Calculated properties

formula, space group, system, method, remark, result
carbon, P6_3/mmc, "graphite-type, shear plane (0001), shear direction [1-100], all other σij = 0", r2SCAN+rVV10, -, gap between the layers (at 0% shear strain) 3.333 Å; gap between the layers (at 1.4% shear strain) 3.334 Å; gap between the layers (at 3.5% shear strain) 3.337 Å; gap between the layers (at 5.2% shear strain) 3.338 Å; gap between the layers (at 6.1% shear strain) 3.341 Å; gap between the layers (at 6.6% shear strain) 3.343 Å
Al3Pd2, P-3m1, "nitrogen interstitial neighboring the aluminum vacancy, vacancy on the 2d Al site, in a hole beside the vacant site", PBEsol + defect scattering theory, "not checked against measurements; another form may be the real one; only metastable, as the same atoms are lower as a pair; another form has nearly the same energy", "Δρ0,avg/c in the dilute limit 34.9 μΩ cm per at.%"
Hf(CH2)(CH3)* dissociation into Hf(CH3)* + CH2* on the silicon-terminated (210) surface of HfSi (b < c < a setting), -, -, r2SCAN+rVV10//rev-vdW-DF2, the same calculation in rev-vdW-DF2 missed its lab check, Ea from the adsorbed reactant 1.35 eV
the product complex of the gas-phase silylation Ti(N(CH3)2)2Cl2 + Si2H6 → Ti(N(CH3)2)(SiH3)Cl2 + SiH3N(CH3)2, -, singlet, ωB97X-D3(BJ), -, "distance between the Ti and N atoms whose bond is broken in the reaction 2.36 Å; Ti-N Mayer bond order (bond broken by the reaction) 0.28; length of the Si-Si bond cleaved in the reaction 5.39 Å; MBO(Si–Si), bond broken by the reaction 0.00; titanium–silicon distance for the bond that the reaction forms 2.51 Å; Mayer bond index of the Ti-Si bond that the reaction creates 0.99"
HCOOH adsorbed on PF3-precovered Ir(111) with 2.9 PF3 per nm², -, lateral cell area: 1.03 nm², r2SCAN+rVV10//rev-vdW-DF2, the same calculation in rev-vdW-DF2 missed its lab check on clean surfaces, "adsorption energy ΔE_ads (exothermic negative) -0.96 eV; E_ads − E_ads(clean surface), positive if weaker 0.00 eV"
"amorphous multicomponent oxide with In, Ga and Zn cations in a mole ratio of 4:2:3", -, "O atom (neighbours Ga at 1.84 Å (which has 3 O), In at 2.17 Å (6 O), In at 2.19 Å (6 O), Zn at 2.49 Å (5 O); 2.72 Å from the defect) at an O vacancy holding one H (charge 0; as H on metal; the missing O was bonded to 1 In, 1 Ga and 2 Zn; nearest metals Zn at 1.8 Å, Ga at 1.9 Å, Zn at 2.1 Å, In at 2.6 Å and Zn at 3.3 Å)", LAK on r2SCAN geometries, a learned potential made the glass; it may ionize in a larger cell; this form is never the stable one in HSE06, atomic s spin population ρs in the PAW sphere 0.008 electrons; np↑ − np↓ within the atomic PAW sphere 0.040 electrons
N₁ on bare anatase TiO2(101), -, -, rev-vdW-DF2, not checked against measurements, atomic adsorption energy with respect to the isolated atom (negative means binding) -2.465 eV
the aqueous cleavage of the Si-Si bond of SiH(OSiH3)2-SiH3 (a cluster model of silicon's native oxide) by F⁻ with NH4⁺, -, "3 further explicit waters, etchant at 1 mol/L, its parts already together, associative path", PBE0-D3(BJ)/SMD//B3LYP-D4, "this method missed its lab check; B3LYP-D4 and ωB97M-V disagree, so the saddle may be misplaced", ΔG‡ at 25 °C (maximum rise in G from the reactants or any prior minimum) 62.1 kJ/mol; log10 of the pseudo-first-order Eyring rate constant per bond in s⁻¹ at 25 °C and 1 mol/L preassociated etchant 1.9
B diffusion along the (21-31) twin boundary in hcp Ru, -, -, GGA-PBEsol, the same calculation in r2SCAN missed its lab check, "activation energy for diffusion along [-12-1-3] (including any defect formation energy) 1.13 eV; activation energy including any defect formation (in the plane, perpendicular to [-12-1-3]) 2.50 eV; change in diffusion activation energy from bulk to boundary (direction of lowest activation energy) -0.68 eV; Qgb,min − Q_bulk + E_seg -3.14 eV"
tantalum heminitride, P-31m, "dissolved Pt, rich limits from the elemental reference phases or the onset of spontaneous vacancy formation, neglecting secondary compound phases", optB86b-vdW on r2SCAN geometries, the same calculation in r2SCAN missed its lab check; this route is in doubt, "equilibrium activation energy for diffusion by the Ta vacancy mechanism, relative to its most stable site (Ta-rich limit) 5.69 eV; activation energy for Ta-vacancy-mediated diffusion at equilibrium under N-rich conditions, referenced to the most stable site 4.14 eV"
gaseous Ru(allyl)Br(CO)3, -, name: (allyl)bromotricarbonylruthenium, G0W0@ωB97X-D3(BJ)//ωB97X-D3(BJ), not checked against measurements, "negative of the energy of occupied level 1 relative to vacuum, counted from the highest, degenerate levels grouped 9.0 eV; negative of the energy of occupied level 2 relative to vacuum, counted from the highest, degenerate levels grouped 9.8 eV; negative of the energy of occupied level 3 relative to vacuum, counted from the highest, degenerate levels grouped 9.9 eV; negative of the energy of occupied level 4 relative to vacuum, counted from the highest, degenerate levels grouped 10.0 eV; negative of the energy of occupied level 5 relative to vacuum, counted from the highest, degenerate levels grouped 10.7 eV; negative of the energy of occupied level 6 relative to vacuum, counted from the highest, degenerate levels grouped 12.0 eV"
the reaction CHCHC* → CHC* + CH* on Al/Cu-terminated η2-CuAl(001) (axes b < c < a), -, -, optB88-vdW//rev-vdW-DF2, the same calculation in rev-vdW-DF2 missed its lab check; the surface itself rearranges; a much lower path may exist, Ea from the adsorbed reactant 1.58 eV
zircon (ZrSiO4), -, "oxygen-site fluorine neighboring zirconium-site yttrium, +1 charge state, S = 1/2, symmetry close to C1", r2SCAN on HSE06 geometries, -, net unpaired spin on all fluorine atoms combined 0.00 electrons; net unpaired spin on all oxygen atoms combined 1.04 electrons; net unpaired spin on all silicon atoms combined -0.02 electrons; net unpaired spin on all yttrium atoms combined 0.00 electrons; net unpaired spin on all zirconium atoms combined -0.02 electrons
solid In2(NHtBu)2(NMe2)4, -, "molecular solid in P21/c, primitive cell of 2 formula units, assumed to pack like the corresponding aluminum compound", rev-vdW-DF2, "the real compound may be bridged, and far less volatile", calculated density 1.538 g cm⁻³; length of the unique-axis lattice vector 15.910 Å
bixbyite In2O3, Ia-3, "Zn on In's site next to interstitial F, charge -1, spin 1/2, on the In site with 6 O at a mean 2.18 Å, about C1 symmetry, nucleus: O with 3 In at 2.11 to 2.17 Å and 1 Zn at 2.28 Å, 2.63 Å from the atom with the most spin", r2SCAN on HSE06 geometries, "the sign means little, as η is near 1", ¹⁷O quadrupolar coupling constant CQ 0.77 MHz
adsorbate-free Al(111) surface, -, "ordered monolayer of the carboxylic acid C7H5F9O2 (R-COOH → RCOO* + ½ H2, R = 1H,1H,2H,2H-perfluorohexyl), 3.63 × 10¹⁴ molecules/cm², 1 per cell", BEEF-vdW on rev-vdW-DF2 geometries, this kind of calculation missed its lab check; such changes were mostly too negative; a thicker slab binds a little more weakly, change in work function after coating (Δφ) 0.39 eV
Si(001)-2×1 surface without adsorbates, -, "band of the rock of SiH2 bonded to C and Ge (mixed with the rock of CH3 bonded to Si; one mode per cell) at the reacting site after the step SiH3CH3(g) → SiH2CH3* + H* (at neighbouring atoms of two dimers in one row (bare Si and bare Ge)), A_cell = 2.4 nm²", r2SCAN+rVV10, not checked against measurements; the product may have lower forms, surface-normal component of the infrared intensity per cell 0.0 km/mol
"aqueous F⁻/NH4⁺ cleavage of the Ge–Ge bond in Ge(GeH3)2(OH)–GeH3, a cluster model for germanium", -, "1 M pre-complexed etchant, +3 explicit H2O, direct reaction, no adduct formed", ωB97M-V/C-PCM//B3LYP-D4, "this method missed its lab check; no saddle was found, so a constrained structure stands in for it", ΔG‡ of the first step (concerted Ge–F formation and Ge–Ge cleavage) measured from the separated reactants at 25 °C 122.9 kJ/mol
alpha-aluminium oxide, -, "ruthenium interstitial, charge +1, spin 1/2, about Ci symmetry, nucleus: O with 4 Al at 1.85 to 1.99 Å, 4.69 Å from the atom with the most spin, mean of 2 alike", HSE, -, Fermi contact hyperfine coupling a_iso of ¹⁷O -4.45 MHz; A_dip(¹⁷O) (A∥ = A_iso + 2A_dip) -0.57 MHz; ¹⁷O quadrupolar coupling constant CQ 2.29 MHz; electric field gradient asymmetry parameter 0.66; spin-up minus spin-down electron count in the atom's Voronoi cell 0.004 electrons; Np↑ − Np↓ in the atom's PAW sphere 0.002 electrons
beta-trisilicon tetranitride, -, "gold interstitial, net charge +1 e", HSE06 (partly with r2SCAN force constants) + T-matrix, not checked against measurements; the defect's scattering is probably a little low; a charged defect's resonance can depend on the cell's size; this method makes the pure crystal's conductivity far too high, "lowest resonance frequency of phonon scattering from scattering phase shifts, sharp and broad resonances alike 1.5 THz"
single-silanol-terminated (101) surface of α-cristobalite SiO2 with a hydroxyl density of 4.9 nm⁻², -, "etch step (*CH2)Si(CH3)3 + HCl(g) → *CH3 + SiCl(CH3)3(g) (HCl breaking the last Si-C back bond), 1.63 nm² slab model", transition-state theory on rev-vdW-DF2//r2SCAN+rVV10, r2SCAN+rVV10 missed its lab check on barriers, log₁₀ of the barrier-crossing rate (s⁻¹ per free site) from the gas phase at 25 °C and 1 Torr -9.5; log₁₀ of the barrier-crossing rate (s⁻¹ per free site) from the gas phase at 250 °C and 1 Torr -4.5; log₁₀ of the barrier-crossing rate (s⁻¹ per free site) from the gas phase at 600 °C and 1 Torr -1.8; log10 of the rate constant in s⁻¹ for reaction from the adsorbed state at 25 °C -3.5; log10 of the rate constant in s⁻¹ for reaction from the adsorbed state at 250 °C 3.3; log10 of the rate constant in s⁻¹ for reaction from the adsorbed state at 600 °C 6.9
post-reaction complex for the gas-phase ligand metathesis RuCl4 + Al(C2H5)3 → Ru(C2H5)Cl3 + Al(C2H5)2Cl, -, S = 0, PBE0-D3(BJ)//ωB97X-D3(BJ), not checked against measurements; a ground state's spin is unsure, H − H(separated reactants) at 298 K -256.4 kJ/mol
"amorphous multicomponent oxide with In, Ga and Zn cations in a mole ratio of 5:1:3", -, "O atom (bonded to 1 Ga and 2 Zn; 2.64 Å from the defect) at an O vacancy (charge +2; the missing O was bonded to 2 In and 2 Zn; nearest metals In at 2.3 Å, In at 2.5 Å, Zn at 2.5 Å, Zn at 2.7 Å and Zn at 2.8 Å)", HSE06 on r2SCAN geometries, such values missed their lab check; a learned potential made the glass; includes a lasting rearrangement of the glass, NQCC C_Q for ¹⁷O -2.86 MHz
slab of Si0.5Ge0.5(100)-(2×1) with one Cl at each end of every surface dimer, -, "recoil ejection of GeCl from the surface, kick 50° from the outward normal at a random open azimuth to the group GeCl as a whole, which has 2 Ge-Ge and 1 Ge-Si bonds to the surface and whose Ge lies 2.05 Å below the highest atom, 1.22 nm² cell at 0 K", r2SCAN molecular dynamics, "not checked against measurements; it passes close to another atom; a weaker kick sends it skimming sideways, and might free it in the end; the threshold for a recoil of one of its atoms alone could be quite different", energy threshold for recoil-induced ejection (E_thr) 7.90 eV; recoil threshold energy normalised by the frozen-atom removal energy 1.56
oxygen-vacancy–hydrogen complex near the amorphous SiO2/amorphous InGaZnO4 interface (model no. 2), -, 3.2 angstroms inside the InGaZnO4 (amorphous) from interface 1, HSE, one site in one model; the defect moves or rebonds away from this site; an unsure charge correction; a lower structure may be missing; the passivant doesn't stay bonded at the defect; includes a wider rearrangement of the stack; not checked against measurements, "defect passivation energy, H2 molecule reference, mid-gap Fermi level of amorphous InGaZnO4 (negative = energy released) -1.60 eV"
HfSiO4, I41/amd, "Sn on Hf's site, charge +1, spin 1/2, about C1 symmetry", PBEsol on HSE06 geometries, -, net unpaired spin on all hafnium atoms combined -0.02 electrons; net unpaired spin on all oxygen atoms combined 1.03 electrons; net unpaired spin on all silicon atoms combined -0.01 electrons; net unpaired spin on all tin atoms combined 0.00 electrons
"Hf0.5Zr0.5O2 (orthorhombic, (100) orientation) on SiO2 (amorphous)", -, O atom (bonded to 2 Si at 1.62 to 1.64 Å with an angle of 114°; 2.5 Å from the defect's centre; 4.4 Å into the amorphous SiO2 from the interface) at an O vacancy (charge 0; 5.7 Å into the amorphous SiO2 from the interface) in a stack, HSE, one small model of the interface; the alloy is an ordered stand-in, q_IAO(O) in the ground state -0.92 e
am-InGaZnO4, -, "O atom (bonded to 1 In, 1 Ga and 2 Zn; 2.48 Å from the defect) at an O vacancy with one H 2.7 Å away (charge -1; as H on metal; the missing O was bonded to 1 In and 2 Zn; the metals nearest to the vacant site are Zn at 1.2 Å, Zn at 1.8 Å, In at 2.3 Å, Ga at 2.9 Å and Ga at 2.9 Å)", r²SCAN, "not checked against measurements; a learned potential made the glass; metals trap two of the electrons, and in HSE06 such forms are almost never as stable as charge +1; without the cell's charged background, about 0.2 eV higher per unit of positive charge; with the core hole its sign may differ", "O 1s binding energy shift in the initial-state approximation, relative to the O mean in the pristine film -0.05 eV; O 1s BE shift (initial state only, same atom, defective minus pristine) -0.27 eV"
Pca21 Hf0.5Zr0.5O2 with Se replacing 1.56% of the anions, -, "stress-free, one Hf16Zr16O63Se SQS, monodomain, 1 = long axis, 3 = polarization direction with fluorite as the nonpolar reference", GGA-PBEsol, not checked against measurements, C44 81 GPa; C55 85 GPa; C66 115 GPa
"Mg-Ti co-doped h-BN-like GaN (8.33% Mg, 8.33% Ti of cation sites), constrained to be planar", -, "wz (0001) in-plane lattice, ε∥ = -2%, 1 SQS, Ga40Mg4Ti4N48", DFT-LDA, not checked against measurements, a 3.115 Å; lattice parameter c 5.091 Å
amorphous Ga-Zn-O with Ga:Zn = 1:1, -, "Ga atom (bonded to 4 O at 1.83 to 1.89 Å) (the 2nd highest in coupling of 3 such), sample 7, generated by quenching, no defect introduced", HSE06 on r2SCAN geometries, such values missed their lab check; a learned potential made the glass, C_Q(⁷¹Ga) 15.5 MHz
bare hexagonal La2O3(0001), -, "ordered monolayer of the sulfonic acid C10H5F17O3S (R-SO3H → RSO3* + H*, R = 1H,1H,2H,2H-perfluorodecyl, H* on a surface anion), 2.99 molecules per nm², 2 per cell", optB88-vdW on rev-vdW-DF2 geometries, not checked against measurements; includes a rearrangement of the surface, reaction energy per molecule relative to the uncoated surface and gas-phase molecules (negative = favorable) -3.81 eV